Computed values

- Fe4Co3NiB4 [Amm2]: PBEsol+DMFT maximum dynamically screened moment of a d shell in the paramagnetic state 0.891 μB, max. instantaneous d moment 1.938 μB
- Ge2As2Te5 [P-3m1, #164], substitutional chromium impurity at the germanium site, 1/8 substitution: PBEsol+DMFT maximum dynamically screened moment of a d shell in the paramagnetic state 4.016 μB, max. instantaneous d moment 4.138 μB
- FeCoPtNi (11-20) [R3m, #160], film thickness 3.9 Å: PBEsol+DMFT maximum dynamically screened moment of a d shell in the paramagnetic state 2.795 μB, max. instantaneous d moment 2.946 μB
- Ag2CrBr6 [R-3]: PBEsol+DMFT maximum dynamically screened moment of a d shell in the paramagnetic state 3.221 μB, max. instantaneous d moment 3.417 μB
- SrMnF6 [R-3m], (11-20) surface, 7.1 Å film: PBEsol+DMFT maximum dynamically screened moment of a d shell in the paramagnetic state 2.949 μB, max. instantaneous d moment 3.102 μB
- Zr2TiSn2Se10 [P3m1]: PBEsol+DMFT maximum dynamically screened moment of a d shell in the paramagnetic state 0.051 μB, max. instantaneous d moment 1.435 μB
- Sc3MnAl3Si2 (10-10) [P-62m, #189], film thickness 5.7 Å: PBEsol+DMFT (remark: not the ground state) maximum dynamically screened moment of a d shell in the paramagnetic state 2.296 μB, max. instantaneous d moment 2.778 μB
- AgCuTeO [P4/nmm]: PBEsol+DMFT maximum dynamically screened moment of a d shell in the paramagnetic state 0.714 μB, max. instantaneous d moment 0.877 μB
- RuPt2 [I4/mmm, #139]: PBEsol+DMFT maximum dynamically screened moment of a d shell in the paramagnetic state 0.313 μB, max. instantaneous d moment 1.623 μB
- L12 PtNi3 [Pm-3m], Au substituting for Ni, 1 in 24: PBEsol+DMFT maximum dynamically screened moment of a d shell in the paramagnetic state 0.387 μB, max. instantaneous d moment 1.062 μB
- V3Se2S2 [Cm]: PBEsol+DMFT maximum dynamically screened moment of a d shell in the paramagnetic state 2.283 μB, max. instantaneous d moment 2.643 μB
- orthorhombic antimony sulfide, substitutional chromium impurity at the antimony site (3-fold site), 1/16 substitution: PBEsol+DMFT maximum dynamically screened moment of a d shell in the paramagnetic state 3.132 μB, max. instantaneous d moment 3.323 μB
- CrAg7 [Fm-3m, #225], neutral silver antisite on the chromium site, 32-atom supercell: PBEsol+DMFT maximum dynamically screened moment of a d shell in the paramagnetic state 4.617 μB, max. instantaneous d moment 4.661 μB
- Cu3Au-type MnNi3, substitutional indium impurity at the manganese site, 1/8 substitution: PBEsol+DMFT maximum dynamically screened moment of a d shell in the paramagnetic state 3.489 μB, max. instantaneous d moment 3.659 μB
- ZrMnP [Pnma, #62], substitutional hafnium impurity at the zirconium site, x_Hf = 25%: PBEsol+DMFT maximum dynamically screened moment of a d shell in the paramagnetic state 1.666 μB, max. instantaneous d moment 2.445 μB
- ZrMo2VS8 [Pmm2]: PBEsol+DMFT maximum dynamically screened moment of a d shell in the paramagnetic state 0.313 μB, max. instantaneous d moment 1.808 μB